Simulation summary

[RPBE//rev-vdW-DF2] surface decomposition of RuCl(CO)3* to Ru(CO)3* + Cl* on the Al termination of RuAl(100) (remark: this method puts whole depositions too far uphill): reaction energy (each species adsorbed separately) = -1.81 eV
[RPBE//rev-vdW-DF2] the reaction SiI4* → SiI3* + I* on Si-terminated NiSi2(111) (remark: not checked against measurements; an adsorbate has partly split): reaction energy (each species adsorbed separately) = -1.25 eV
[optB88-vdW//rev-vdW-DF2] elementary step Mo(PF3)2* + * → Mo(PF3)* + PF3* on tetragonal MoSi2(112) with Si termination (remark: this method puts whole depositions too far uphill): reaction energy (each species adsorbed separately) = 1.31 eV
[r²SCAN+rVV10//rev-vdW-DF2] H-transfer step from adsorbed HN(CH3)2 to the Mo(110) surface, HN(CH3)2* → CH3NHCH2* + H* (remark: not checked against measurements): reaction energy (each species adsorbed separately) = -0.76 eV
[optB88-vdW//rev-vdW-DF2] reaction CoH* + H* → Co* + H2* on Al/Co-terminated CoAl(110) (remark: this method puts whole depositions too far uphill; the program warned about an electronic state): reaction energy (each species adsorbed separately) = 0.92 eV
[optB88-vdW//rev-vdW-DF2] surface reaction H2O_ads + Cl_ads → HCl_ads + OH_ads on Si-terminated Mo5Si3(110) (remark: not checked against measurements): reaction energy (each species adsorbed separately) = 0.79 eV
[rev-vdW-DF2] reaction Al(CH3CH(CH2)CH3)2* → Al(CH3CH(CH2)CH3)* + CH3CH(CH2)CH3* on Al-terminated Al3Ta(110) (remark: this method puts whole depositions too far uphill): reaction energy (each species adsorbed separately) = 0.21 eV
[RPBE//r²SCAN+rVV10] otherwise clean Si(001)-(2×1) with one subsurface C atom directly below the reaction site, reaction SiH3* → SiH2* + H* (decomposition of an adsorbed fragment; the group's H moves to a surface Si atom that is three or more bonds from its site, and its Si atom bonds to a surface Si atom that is two bonds from its site) at the two atoms of one dimer (Si-SiH3 and Si-H), surface cell area 2.36 nm² (remark: not checked against measurements; a state with two lone dangling bonds may have a lower, spin-polarized form): reaction energy = -0.84 eV
[rev-vdW-DF2] elementary step cyclo[CCH(O)CHCHCHCH]* → cyclo[CCCH(O)CHCHCH]* + H* on the Rh(211) surface (remark: not checked against measurements): reaction energy (each species adsorbed separately) = -0.11 eV
[r²SCAN+rVV10//rev-vdW-DF2] the reaction CH2C(C)NH2* → CH2CC* + NH2* on Mo/N-terminated β-Mo2N(001) (remark: not checked against measurements; the program warned about an electronic state): reaction energy (each species adsorbed separately) = -0.42 eV
[r²SCAN+rVV10] amorphous SiO2 with 4.1 OH per nm², reaction O-H* + Si2Cl6 → O-SiCl3* + SiHCl3, 1.45 nm² cell (remark: not checked against measurements; one patch of a glass that a learned potential made; the slab has a lower form): reaction energy (from the separated reactants to the adsorbed products) = -2.02 eV, reaction energy (from the separated reactants to the separated products) = -1.41 eV, reaction energy (from the separated reactants to the separated products, with the surface annealed) = -1.55 eV, desorption energy of the gaseous product = 0.61 eV
[optB88-vdW//rev-vdW-DF2] Ta(NH)Br4* dissociation to Ta(NH)Br3* + Br* over ε-TaN(10-11) with N termination (remark: this method puts whole depositions too far uphill): reaction energy (each species adsorbed separately) = -1.03 eV